Simulation summary

Tl3YAc2S6 in C2/m was studied in r2SCAN + spin-orbit coupling, where its valence spin splitting equals 0.00 meV, its valence spin splitting coefficient α equals 0.00 eV Å, its conduction spin splitting equals 0.00 meV and its conduction spin splitting coefficient α equals 0.00 eV Å.